Nb2WFe5B2 (space group P4/mbm); r²SCAN; mean atomic volume 11 Å³ per atom
tetragonal La5GaTe8 (lanthanum gallium telluride) (space group I-4); r²SCAN+rVV10; valence-band hole effective mass within the ab plane 0.53 m0; m*h,∥c 26 m0
monoclinic Sr3Pd2Si4 (strontium palladium silicide) (space group C2/m); r²SCAN; N(EF) 0.32 per eV per atom
monoclinic Y2S3 (yttrium sulfide) (space group P21/m); r²SCAN; C46 2.5 GPa
K3Na3PbCl8 (space group R-3m); r²SCAN+rVV10; valence-band hole effective mass within the ab plane 2.6 m0; m*h,∥c 9.2 m0
orthorhombic ordered Ta0.75Nb0.25C (space group Cmmm); r²SCAN; interband ε2 at 3 eV 6.4; interband ε2 at 5 eV 14
CrTiWO6 (space group P42nm); r²SCAN+U; Vzz at the Cr nucleus -2.03 ×10²¹ V/m²; chromium electric field gradient (EFG) asymmetry parameter 0.79; Cr quadrupolar coupling constant CQ (absolute value) 7.35 MHz; highest ν_NQR(Cr) 4.04 MHz; Vzz at the Ti nucleus 2.40 ×10²¹ V/m²; titanium electric field gradient (EFG) asymmetry parameter 0.54
tetragonal La2MgIr3Sn4 intermetallic (space group P-4m2); r²SCAN; Vzz at the La nucleus 7.83 ×10²¹ V/m²; lanthanum electric field gradient (EFG) asymmetry parameter 0.22; La quadrupolar coupling constant CQ (absolute value) 39.0 MHz; highest ν_NQR(La) 8.32 MHz; Vzz at the Mg nucleus 0.20 ×10²¹ V/m²; magnesium electric field gradient (EFG) asymmetry parameter 0.00
orthorhombic SrGaBi intermetallic (space group Pnma); r²SCAN+rVV10; reflectance (λ = 450 nm) 51 %; reflectance (λ = 550 nm) 49 %; reflectance (λ = 633 nm) 47 %; reflectance (λ = 650 nm) 46 %
tetragonal ScMgZrCu intermetallic (space group P4mm); r²SCAN; reflectance (λ = 450 nm) 61 %; reflectance (λ = 550 nm) 59 %; reflectance (λ = 633 nm) 64 %; reflectance (λ = 650 nm) 65 %
cubic Ni3PtN (nickel platinum nitride) (space group Pm-3m); r²SCAN+SOC; spin magnetisation 0.34 T
C8H13NO7 (space group P-1); HSE06; computed energy gap 4.3 eV